Computed values

Formula & Space group & Functional & ρ(300 K) [micro-ohm cm] \\
\hline
AgCu$_{2}$Sn & Ama2 & GGA-PBEsol & 9.4 \\